{"formula": "Ne", "sg": "Fm-3m, no. 225", "case": "at 4.5 GPa", "xc": "HSE06+BSE", "exciton binding energy (lowest direct state) [eV]": 3.436, "optical gap (lowest bright exciton) [eV]": 12.11, "index of refraction n at a wavelength of 589 nm accounting for electron-hole attraction": 1.206, "experimental value": "Ne (solid) at ambient pressure: exciton binding energy 4.22 eV (n=1 bulk exciton, J=3/2, gap minus n=1 energy)"}
{"formula": "Ta4B3P", "sg": "R-3m, no. 166", "xc": "HSE06", "atomic volume [Å^3/atom]": 13.0}
{"formula": "SiC", "sg": "P3m1, no. 156", "case": "(11-20)-plane biaxial strain: +1%", "xc": "LDA", "theoretical band gap E_g [eV]": 1.68, "experimental value": "unstrained SiC (6H, P63mc): band gap 3.03 eV (0 K, indirect)"}
{"formula": "Hf4Pd", "sg": "I4/mmm, no. 139", "xc": "PBEsol", "density of states N(E) averaged over approximately E_F ± 0.2 eV [states/eV per atom]": 1.039}
{"formula": "Ti4Mo5Al", "sg": "P4/mmm, no. 123", "xc": "PET-OMat-S (machine-learned potential)", "bulk modulus K [GPa]": 164}
{"formula": "WRu4NiAl2", "sg": "R-3m, no. 166", "xc": "r²SCAN", "atomic volume [Å^3/atom]": 13.4}
{"formula": "MoFe3B4", "sg": "Pm, no. 6", "xc": "r²SCAN", "density of states N(E) averaged over approximately E_F ± 0.2 eV [states/eV per atom]": 0.432, "spin polarization ratio near the Fermi energy [%]": -29.62, "largest on-site spin moment [Bohr magnetons]": 2.485}
{"formula": "HfFeSb", "sg": "P63mc", "xc": "PBEsol", "density of states N(E) averaged over approximately E_F ± 0.2 eV [states/eV per atom]": 0.707, "spin polarization ratio near the Fermi energy [%]": -76.64, "largest on-site spin moment [Bohr magnetons]": 0.961, "MCA energy (positive for easy-axis anisotropy) [meV/atom]": -0.042, "K_u [MJ/m³]": -0.391, "orbital moment of the most magnetic element [Bohr magnetons]": 0.047}